DFT results

the silver nickel aluminum oxide AgNi₂AlO₄ (space group No. 121) (+2.4% biaxial strain in the (110) plane) was studied in PBEsol, where its frequency of the lowest Γ-point optical mode (negative values denote imaginary frequencies) equals 55.47 cm⁻¹.
Within HSE12s, intermetallic La₂Rh₂Ag (space group No. 10) is found to have a frequency of the lowest Γ-point optical mode (negative values denote imaginary frequencies) of 41.01 cm⁻¹.
Within PBEsol, intermetallic TiIrRhPt (space group No. 47) (-1.5% uniaxial strain along [100]) is found to have a frequency of the lowest Γ-point optical mode (negative values denote imaginary frequencies) of 124.6 cm⁻¹.
Within PET-OMAD-S (machine-learned potential), the strontium silver silicide SrAgSi₃ (space group No. 107) is found to have a frequency of the lowest Γ-point optical mode (negative values denote imaginary frequencies) of 95.87 cm⁻¹.
Within PET-OMAD-S (machine-learned potential), Al₄P₂AsSb (space group No. 121) is found to have a frequency of the lowest Γ-point optical mode (negative values denote imaginary frequencies) of 97.65 cm⁻¹, a lattice thermal conductivity (κxx + κyy + κzz)/3 at 300 K of 30.65 W/mK, a phonon thermal conductivity κph in the plane normal to c at 300 K of 33.38 W/mK, a c-axis component of the lattice thermal conductivity tensor at 300 K of 25.19 W/mK and a Tr(κL)/3 at 300 K with zero isotopic mass variance of 31.30 W/mK.
Be2Zn (space group Fd-3m) was studied in PET-OMat-S (machine-learned potential), where its frequency of the lowest Γ-point optical mode (negative values denote imaginary frequencies) equals 165.6 cm⁻¹.
Within PET-OMAD-S (machine-learned potential), the vanadium tungsten boride VW₂B₂ (space group No. 127) is found to have a frequency of the lowest Γ-point optical mode (negative values denote imaginary frequencies) of 125.1 cm⁻¹.
Co2N (space group Pnnm) (+2.4% biaxial strain in the (001) plane) was studied in HSE06, where its frequency of the lowest Γ-point optical mode (negative values denote imaginary frequencies) equals -90.57 cm⁻¹.
Cd₂Si₂PSb₃ (space group No. 5) was studied in PBEsol, where its frequency of the lowest Γ-point optical mode (negative values denote imaginary frequencies) equals 38.12 cm⁻¹.
Al₂BiPTe₄ (space group No. 10) was studied in PET-OMAD-S (machine-learned potential), where its frequency of the lowest Γ-point optical mode (negative values denote imaginary frequencies) equals -111.2 cm⁻¹.
MoB (space group I41/amd) (-0.8% biaxial strain in the (100) plane) was studied in MACE-MPA-0 (machine-learned potential), where its frequency of the lowest Γ-point optical mode (negative values denote imaginary frequencies) equals 148.5 cm⁻¹.
Within PET-OMat-S+D3(BJ) (machine-learned potential), Ga₂Sb₂Te₅Se (space group No. 8) (on the lattice of Ga2Al2Te5Se) is found to have a frequency of the lowest Γ-point optical mode (negative values denote imaginary frequencies) of 29.52 cm⁻¹.
Within r2SCAN, the mercury cadmium selenide HgCdSe₂ (space group No. 156) is found to have a frequency of the lowest Γ-point optical mode (negative values denote imaginary frequencies) of 19.10 cm⁻¹.
orthorhombic RuB₂ (+0.75% shear strain between [001] and [100]) was studied in r2SCAN, where its frequency of the lowest Γ-point optical mode (negative values denote imaginary frequencies) equals 138.8 cm⁻¹.
Within r2SCAN, Li2BeSiTe4 (space group I-4) is found to have a frequency of the lowest Γ-point optical mode (negative values denote imaginary frequencies) of 55.30 cm⁻¹, a relative permittivity εr (electronic contribution, averaged over directions) of 6.305, an orientationally averaged refractive index in the long-wavelength limit of 2.511 and a ne − no of 0.081.
intermetallic IrAg₂CuAl₄ (space group No. 156) was studied in r2SCAN, where its frequency of the lowest Γ-point optical mode (negative values denote imaginary frequencies) equals 42.33 cm⁻¹.